Calculated properties

Crystal	Symmetry	Method	Result
PtRh₃Se₈	C2/m	r²SCAN+rVV10	plasma energy ħω_p 3.93 eV; vF,rms 5.04 ×10⁵ m/s; ρ0λ product 17.7 ×10⁻¹⁶ Ω m²; lowest free-carrier plasma energy 3.24 eV; largest principal plasma frequency 4.26 eV; ρλ along the most favorable axis 15.6 ×10⁻¹⁶ Ω m²
ScMgAl₄	F4̄3m	r2SCAN meta-GGA	plasma energy ħω_p 5.30 eV; vF,rms 5.74 ×10⁵ m/s; ρ0λ product 10.7 ×10⁻¹⁶ Ω m²
Ni₃Pt₂	Pm	r2SCAN meta-GGA	plasma energy ħω_p 5.24 eV; vF,rms 4.44 ×10⁵ m/s; ρ0λ product 9.94 ×10⁻¹⁶ Ω m²; lowest free-carrier plasma energy 4.41 eV; largest principal plasma frequency 6.31 eV; ρλ along the most favorable axis 6.49 ×10⁻¹⁶ Ω m²
K₃MnCr₂Se₆	C2/m	r2SCAN meta-GGA	plasma energy ħω_p 0.49 eV; vF,rms 1.00 ×10⁵ m/s; ρ0λ product 220 ×10⁻¹⁶ Ω m²; lowest free-carrier plasma energy 0.43 eV; largest principal plasma frequency 0.58 eV; ρλ along the most favorable axis 178 ×10⁻¹⁶ Ω m²
Ti₂Ta₃B₆	Cmmm	r2SCAN meta-GGA	plasma energy ħω_p 3.61 eV; vF,rms 4.98 ×10⁵ m/s; ρ0λ product 20.3 ×10⁻¹⁶ Ω m²; lowest free-carrier plasma energy 2.98 eV; largest principal plasma frequency 4.35 eV; ρλ along the most favorable axis 14.8 ×10⁻¹⁶ Ω m²
Sr8PtGa2	C2/m	r²SCAN+rVV10	plasma energy ħω_p 2.02 eV; vF,rms 3.60 ×10⁵ m/s; ρ0λ product 48.1 ×10⁻¹⁶ Ω m²; lowest free-carrier plasma energy 1.66 eV; largest principal plasma frequency 2.50 eV; ρλ along the most favorable axis 33.3 ×10⁻¹⁶ Ω m²
ZrTi₃Sb₄	R3	r2SCAN meta-GGA	plasma energy ħω_p 3.41 eV; vF,rms 4.21 ×10⁵ m/s; ρ0λ product 18.5 ×10⁻¹⁶ Ω m²; lowest free-carrier plasma energy 3.38 eV; largest principal plasma frequency 3.42 eV; ρλ along the most favorable axis 18.5 ×10⁻¹⁶ Ω m²
Ca₃WN₃	P6₃/m	r2SCAN meta-GGA	plasma energy ħω_p 1.23 eV; vF,rms 1.88 ×10⁵ m/s; ρ0λ product 69.9 ×10⁻¹⁶ Ω m²; lowest free-carrier plasma energy 0.91 eV; largest principal plasma frequency 1.70 eV; ρλ along the most favorable axis 42.4 ×10⁻¹⁶ Ω m²